Calculations on a cobalt-for-aluminum substitution in purple plague (Fm-3m) (element-rich limits at μi = μi(pure element) or where a vacancy formation energy reaches zero, other compounds neglected) with RPBE on r2SCAN geometries (remark: not checked against measurements) yield a defect formation energy of dissolved Co, Au-rich chemical potentials, bulk Co reference of 0.90 eV and a defect formation energy of dissolved Co, Al-rich chemical potentials, bulk Co reference of 1.52 eV. Calculations on the etch step *TiF + HCl(g) → *TiF-Cl + H (on 1 O), where Cl is shared with Ti (HCl splitting its H-Cl bond) on fluorinated anatase TiO2(101) with 5.2 terminal and 5.2 bridging F per nm² (at a site with one Ti that starts bonded to O at 1.86, O at 1.93, O at 1.93, O at 1.96, O at 2.00 and F at 1.98 Å, 1.16 nm² cell) with HSE06-D3(BJ)//r2SCAN+rVV10 (remark: not checked against measurements) yield an energy change on adsorption of the intact reactant (negative if bound) of -0.24 eV and an energy of reaction (infinitely separated reactants to product) of 1.18 eV. With RPBE, we obtain for palladium (Fm-3m) (shear plane (111), shear direction [-1-12], remaining stresses zero) (remark: past the first instability in r2SCAN) a true shear stress at a shear strain of 10.5% of 3.36 GPa, a true shear stress at a shear strain of 14% of 4.48 GPa, a true shear stress at a shear strain of 17.5% of 5.34 GPa, a true shear stress at a shear strain of 21% of 5.83 GPa, a true shear stress at a shear strain of 24.5% of 6.06 GPa and a true shear stress at a shear strain of 28% of 6.12 GPa. With ωB97M-V/SMD//B3LYP-D4, we obtain for the oxidation of the Si-Ge linkage of the cluster Si(GeH3)2(OH)-GeH3, modelling SiGe, by aqueous CH₃COOOH in the presence of HF (microsolvated by 3 additional waters, 1 M etchant with its components preassociated, oxidation via a stepwise route) (remark: this method missed its lab check) a Gibbs free energy of the reactant complex relative to the separated reactants at 25 °C of 16.6 kJ/mol, a free energy of TS1 (Si–O formation with H transfer) relative to the isolated reactants at 25 °C of 76.1 kJ/mol, a free energy ΔG of the reaction intermediate referenced to infinitely separated reactants (adduct, 25 °C) of 73.7 kJ/mol, a Gibbs energy of the second transition state relative to the separated reactants, Ge-O forms, Si-Ge breaks, O-O breaks and 2 H transfers, 25 °C of 85.2 kJ/mol and a relative Gibbs energy of the post-reaction complex (25 °C, separated reactants as zero) of -434.2 kJ/mol. Calculations on gaseous W(NH3) (name: amminetungsten) with G0W0@ωB97X-D3(BJ)//ωB97X-D3(BJ) (remark: not checked against measurements) yield a negative of the energy of occupied level 1 relative to vacuum, counted from the highest, degenerate levels grouped of 5.3 eV, a negative of the energy of occupied level 2 relative to vacuum, counted from the highest, degenerate levels grouped of 6.7 eV, a negative of the energy of occupied level 3 relative to vacuum, counted from the highest, degenerate levels grouped of 7.2 eV, a negative of the energy of occupied level 4 relative to vacuum, counted from the highest, degenerate levels grouped of 7.2 eV, a negative of the energy of occupied level 5 relative to vacuum, counted from the highest, degenerate levels grouped of 14.2 eV and a negative of the energy of occupied level 6 relative to vacuum, counted from the highest, degenerate levels grouped of 18.5 eV. With HISS, we obtain for F at an interstitial site in amorphous In-Ga-Zn oxide (In:Ga:Zn = 5:1:3 at. ratio) (mean of the values at the individual sites) (remark: a learned potential made the glass; not checked against measurements; a lower hop is often missed; one hop doesn't show how mobile it is) a lowest single-jump migration energy of F (charge -1) of 1.07 eV. Calculations on a rhodium-for-gallium substitution in monoclinic gallium(III) oxide (charge +2, spin 1, on the Ga site with 6 O at a mean 2.00 Å, about Cs symmetry, nucleus: Ga with 6 O at 1.91 to 2.10 Å, 3.12 Å from the atom with the most spin, mean of 2 alike) with r2SCAN on HSE06 geometries yield a ⁶⁹Ga quadrupole coupling constant of 15.3 MHz and a Voronoi atomic spin population ρ of -0.003 electrons. Calculations on NbAl3 (I4/mmm) (D022 structure, in shear on (010) along [100], other stresses relaxed) with DFT (r2SCAN) (remark: this method missed its lab check) yield an ideal shear strength (ISS) taken as the first peak in true stress of 26.3 GPa and a ratio of ideal shear strength to shear modulus of 0.176. With ωB97M-V/SMD//B3LYP-D4, we obtain for Si–Br bond scission via acid hydrolysis with H3O⁺(aq) in the post-halogen-etch silicon model cluster Si(SiH3)3–Br (3 added explicit waters, c(etchant) = 1 mol/L, along the associative path) (remark: this method missed its lab check; no saddle was found, so a constrained structure stands in for it; probably too high, as the hydronium must stay beside the bond) a ΔE(TS2, Si–Br cleavage + H transfer) vs. separated reactants of 18.1 kJ/mol. Calculations on a substrate-free Hf0.5Zr0.5O2 film 6 cation layers thick, cut parallel to the (101) plane of the tetragonal P42/nmc crystal (indexed on a 3.6 × 3.6 × 5.2 Å cell, Hf and Zr in alternate planes, bare, doped with 1 Ta for Hf and 1 N for O per 45 Å² cell, dopants in the second cation layer) with r2SCAN+rVV10 (remark: not checked against measurements; the doped film is only metastable) yield a mean Ta ECoN of 6.3, an average Ta bond length of 2.039 Å, an average Bader charge on the tantalum atoms of 2.92 e, a mean cation coordination number of N of 4, an average N bond length of 2.130 Å and an average Bader charge on the nitrogen atoms of -1.62 e. Calculations on V_As near the interface of coherently strained In0.5Al0.5As on In0.5Ga0.5As(001) (0.7 Å into the In0.5Ga0.5As from interface 1, at a site bonded to 1 Al + 1 Ga + 2 In) with HISS (remark: one site in one model; one charge is only metastable; the same calculation in HSE06 missed its lab check) yield a +3/+1 trap level above the In0.5Ga0.5As valence band edge of -0.13 eV, a +2/+1 trap level above the In0.5Ga0.5As valence band edge of -0.41 eV, a +1/0 trap level above the In0.5Ga0.5As valence band edge of 0.98 eV, a +1/-1 trap level above the In0.5Ga0.5As valence band edge of 0.98 eV, a 0/-1 trap level above the In0.5Ga0.5As valence band edge of 0.98 eV and a -1/-2 trap level above the In0.5Ga0.5As valence band edge of 1.43 eV. Calculations on a silicon-for-hafnium substitution complexed with a nitrogen-for-oxygen substitution in HZO (Pc) (spin-1/2 center of approximate C1 symmetry in the 0 charge state, on the O site bonded to 2 Hf and 1 Zr (mean bond length 2.11 Å), polar o-phase, Hf and Zr ordered on alternate (001) planes) with hybrid DFT (HSE06) (remark: this charge is never the stable one) yield a total spin population on the Hf atoms of 0.00 electrons, a total spin population on the N atoms of 0.85 electrons, a total spin population on the O atoms of 0.17 electrons, a total spin population on the Si atoms of -0.01 electrons and a total spin population on the Zr atoms of -0.01 electrons. With DFT (r2SCAN), we obtain for a Ga atom (bonded to 5 O at 1.86 to 2.03 Å) in amorphous In-Ga oxide (In:Ga = 1:5) (defect-free, quenched sample 8) (remark: such values missed their lab check; a learned potential made the glass; the sign means little, as η is near 1) a ⁷¹Ga NMR quadrupolar coupling parameter C_Q of 11.5 MHz and an asymmetry parameter of the nuclear quadrupole interaction of 0.95. With rev-vdW-DF2, we obtain for acac_ad + HCOOH_ad → Hacac_ad + HCOO_ad on the (100) surface of Rh (Hacac: acetylacetone (enol), acac: acetylacetonate) a stretched O-H bond length in the TS geometry (bond breaking) of 1.21 Å, an O–H distance in the transition state, forming bond of 1.22 Å, an absolute value of the transition-state imaginary frequency, frozen slab of 522 cm^-1, a net charge on the adsorbate at the saddle point (Bader partitioning) of -0.84 e and a zero-point vibrational energy correction to the forward reaction barrier of -0.07 eV. With optB86b-vdW on r2SCAN geometries, we obtain for yttrium diffusion via vacancies in dinickel silicide (Pnma) (replacing nickel, paired with a nickel vacancy, b the shortest and c the longest axis) (remark: not checked against measurements; the host rearranges differently round the pair and the lone vacancy) a binding energy of the solute–vacancy pair (positive values mean binding) of 0.52 eV. Calculations on an O atom (bonded to 1 In and 2 Ga; 3.19 Å from the defect) at an O vacancy holding two H (charge +2; as one H on metal and a hydroxyl; the missing O was bonded to 2 In and 2 Ga; nearest metals Ga at 2.0 Å, In at 2.3 Å, Ga at 2.3 Å, In at 3.0 Å and In at 3.3 Å) in non-crystalline In-Ga oxide of metal composition In:Ga = 1:1 with LAK on r2SCAN geometries (remark: such values missed their lab check; a learned potential made the glass) yield a ¹⁷O quadrupolar coupling constant C_Q of 5.48 MHz. Calculations on the gas-phase dissociation BH(iPr)2⁺ → B(iPr)2 + H⁺ with ωB97M-V//ωB97X-D3(BJ) (remark: not checked against measurements) yield a reaction energy for dissociation at 0 K of 8.89 eV. With PBEsol on r2SCAN geometries, we obtain for W-site B in amorphous W64B20N16 (avg. over sites) (remark: not checked against measurements; a learned potential made the glass) a substitution energy with bulk B and bulk W as reference states of 1.20 eV. With ωB97M-V//ωB97X-D3(BJ), we obtain for the bimolecular gas-phase exchange SiH2I2 + SiF4 → SiHFI2 + SiHF3 (remark: not checked against measurements) a singlet TS enthalpy relative to isolated reactants (T = 298 K) of 171.2 kJ/mol. Calculations on Mg on Al's site in theta-Al2O3 (C2/m) (charge 0, spin 1/2, on the Al site with 6 O at a mean 1.93 Å, about C1 symmetry, nucleus: O with 3 Al at 1.76 to 1.90 Å, 2.94 Å from the atom with the most spin) with PBEsol on HSE06 geometries (remark: HSE06, which gave the structure, may spread the hole too far) yield a ¹⁷O A_iso of -4.63 MHz, an A_dip(¹⁷O) (A∥ = A_iso + 2A_dip) of -8.45 MHz, an oxygen-17 quadrupole coupling constant (QCC) of 1.95 MHz and a Voronoi atomic spin population ρ of 0.053 electrons. With hybrid DFT (HSE06), we obtain for a hydrogen interstitial defect in cubic aluminum arsenide (spin-polarized, total moment 0 μB at charge state +1 and 1 μB at charge state 0) (remark: one charge is never the lowest (negative U); such values missed their lab check) an energy released on relaxing charge state +1 from the equilibrium geometry of charge state 0 to its own of 1.71 eV. Calculations on gaseous NbO2Br (name: bromodioxoniobium) with binary-encounter-Bethe (BEB) theory on G0W0 levels//ωB97X-D3(BJ) (remark: not checked against measurements) yield a total ionisation cross section σ_ion for 12 eV electrons of 0.262 Å², a total ionisation cross section σ_ion for 15 eV electrons of 1.82 Å², a total ionisation cross section σ_ion for 20 eV electrons of 4.56 Å², a total ionisation cross section σ_ion for 30 eV electrons of 8.03 Å², a total ionisation cross section σ_ion for 50 eV electrons of 10.9 Å² and a total ionisation cross section σ_ion for 70 eV electrons of 11.6 Å². With RPBE on rescaled r2SCAN geometries, we obtain for cleavage along a (111) plane doped with Mg at Ir sites in iridium (Fm-3m) (Mg areal density 3.91 nm⁻², i.e. 1 per 4 in-plane primitive cells, uncharged cell, interlayer spacing 2.22 Å at the cut) (remark: the same calculation in r2SCAN missed its lab check) a change in relaxed ideal work of fracture per Mg atom (energy at the new surface minus that in the bulk, negative if embrittling) of -0.25 eV and a relative change in relaxed cleavage energy compared with the pristine crystal of -3.7 %. Calculations on an O atom (bonded to 1 H at 0.98 Å and 2 Si at 1.73 to 1.86 Å; bonded to the added H; 0.8 Å into the amorphous SiO2 from the Si/SiO2 interface at the channel's lower face) at interstitial H (charge +1; 1.5 Å into the amorphous SiO2 from the Si/SiO2 interface at the channel's lower face) in a stack of HfO2 on SiO2/Si(110) with r2SCAN ΔSCF on HSE06 geometries (remark: atoms' shifts narrowly missed their lab check; one small model of the interface) yield a defect-induced shift in the O 1s binding energy of the same atom of 3.13 eV. Calculations on RuF5 adsorbed on the CH3CH(CH2)CH3-precovered Al-terminated RuAl(100) surface (2.8 CH3CH(CH2)CH3/nm²) (periodic surface cell of 1.07 square nanometres) with RPBE//rev-vdW-DF2 (remark: the same calculation in rev-vdW-DF2 missed its lab check on clean surfaces; it may split as it lands) yield an energy of adsorption (negative = exothermic) of -6.73 eV and an adsorption energy difference from the bare surface (positive if weaker) of 1.04 eV. With r2SCAN with a full core hole, we obtain for an O atom (of a hydroxyl; neighbours Zn at 2.00 Å (which has 5 O), In at 2.18 Å (6 O), In at 2.25 Å (6 O); H at 1.007 Å; 1.01 Å from the defect) at interstitial H (charge +1; as a hydroxyl; nearest metals Ga at 2.4 Å, In at 2.5 Å, Zn at 2.6 Å, In at 2.6 Å and Zn at 3.0 Å) in amorphous In-Ga-Zn oxide (In:Ga:Zn = 2:1:1) (1 eV broadening, energy scale calibrated to ZnO's measured peak) (remark: such values missed their lab check; a learned potential made the glass) an oxygen K-edge XAS onset (0.25 Mb cross-section threshold) of 533.53 eV, an intensity-weighted mean energy of the O K-edge absorption (528–548 eV) of 539.58 eV and an O K-edge absorption peak energy (single peak) of 539.2 eV. With DFT (r2SCAN), we obtain for an In atom (bonded to 5 O; 3.96 Å from the defect) at an O vacancy holding one H (charge -1; as H on metal; the missing O was bonded to 4 In; nearest metals In at 1.9 Å, In at 2.2 Å, In at 2.4 Å, In at 2.4 Å and In at 3.4 Å) in am-In2O3 (remark: such values missed their lab check, which had only other elements; a learned potential made the glass; it may ionize in a larger cell; metals trap two of the electrons, and in HSE06 such forms are almost never as stable as charge +1; includes a lasting rearrangement of the glass) a ¹¹⁵In quadrupolar coupling constant C_Q of -252 MHz and an asymmetry parameter of the nuclear quadrupole interaction of 0.55. Calculations on B on Si's site next to a vacancy of N in β-Si3N4 (P63/m) (on the N site with 3 Si neighbours at a mean 1.73 Å, net spin 0 μB at charge 0 and 1 μB at charge -1) with HISS (remark: one charge is never the lowest (negative U); from an extrapolated curve; such barriers missed their lab check, and real ones can be far lower) yield a classical electron trapping barrier from configuration-coordinate potential energy curves, defect charge 0 before capture of 0.03 eV. Calculations on interstitial H near the interface of amorphous Al2O3 on ZnO(11-20) (1.9 Å from interface 1 in a-Al2O3, bonded to 1 O for q = +1 and to 1 Al for q = -1) with HISS (remark: one site in one model; shallow levels aren't counted) yield a charge state stable throughout the band gap of ZnO of 1 e. With PBEsol ΔSCF on r2SCAN geometries, we obtain for an Al atom (bonded to 6 O at 1.76 to 2.17 Å; bonded to the added O; 3.6 Å into the amorphous Al2O3 from the electrode's outer plane) at interstitial O (1.4 Å outside the electrode's outer plane) in a stack of W(110)/amorphous Al2O3/W(110) with an excess of 6.2 O atoms nm⁻² (remark: atoms' shifts narrowly missed their lab check; one small model of the interface; the stack has a lower, rebuilt form; the frozen core made Al's shifts 12% off in test molecules) a defect-induced shift in the Al 2p binding energy of the same atom of -0.12 eV, an initial-state component of the Al 2p CLS vs. the same atom in the defect-free cell of -0.10 eV and a final-state relaxation contribution to the Al 2p BE shift vs. the same atom with no defect of -0.02 eV. With hybrid DFT (HSE06), we obtain for a bismuth-for-aluminum substitution in Al7BN8 (Cm) (ordered alloy, 4-fold N-coordinated 4b site, mean host bond length 1.88 Å, pure-element chemical potentials) (remark: not checked against measurements) an energy of defect formation with the Fermi level at the gap centre of 7.15 eV, a preferred defect charge q with the electron chemical potential at mid-gap of 0.00 e, a defect formation energy at the valence band maximum (q = +2) of 3.44 eV, a defect formation energy at the valence band maximum (q = +1) of 5.16 eV, a defect formation energy at the valence band maximum (q = 0) of 7.15 eV and a defect formation energy at the valence band maximum (q = -1) of 11.53 eV. Calculations on Nb on Zr's site next to interstitial O in monoclinic ZrO2 (P21/c) (charge -2, spin 1/2, about C1 symmetry, nucleus: O with 2 Zr at 2.05 to 2.08 Å and 1 Nb at 2.14 Å, 2.14 Å from the atom with the most spin) with r2SCAN on HSE06 geometries (remark: in a test radical the isotropic part was over 25% off the all-electron value) yield a ¹⁷O A_iso of -0.51 MHz and an A_dip(¹⁷O) (A∥ = A_iso + 2A_dip) of -2.36 MHz.